V_O with added S near the a-La2O3/a-SiO2 interface, within non-crystalline La2O3, 0.5 Å from interface no. 1
functional: r²SCAN
remark: one site in one model; the glass itself may hold the carrier; includes a wider rearrangement of the stack; the same calculation in HSE06 missed its lab check
thermodynamic charge-state transition energy (+2/0) measured from the valence band top of amorphous La2O3: 0.91 eV